First-principles data

1. orthorhombic BaLaAuSe3 [Cmcm]: r²SCAN+rVV10 electric field gradient (EFG) Vzz at gold nuclei -9.49 ×10²¹ V/m², EFG asymmetry parameter η at the Au site 0.78, unsigned quadrupole coupling constant (QCC) of Au 126 MHz, highest Au NQR frequency 68.9 MHz
2. tetragonal Na3Hg2 [P42/mnm]: r2SCAN electric field gradient (EFG) Vzz at mercury nuclei -6.95 ×10²¹ V/m², EFG asymmetry parameter η at the Hg site 0.55, unsigned quadrupole coupling constant (QCC) of Hg 65.0 MHz, highest Hg NQR frequency 34.1 MHz
3. tetragonal CaIrAs [I41md]: r2SCAN electric field gradient (EFG) Vzz at iridium nuclei -20.4 ×10²¹ V/m², EFG asymmetry parameter η at the Ir site 0.82
4. hexagonal CeAuGe [P63mc]: r2SCAN electric field gradient (EFG) Vzz at gold nuclei 40.1 ×10²¹ V/m², EFG asymmetry parameter η at the Au site 0.00, unsigned quadrupole coupling constant (QCC) of Au 530 MHz, highest Au NQR frequency 265 MHz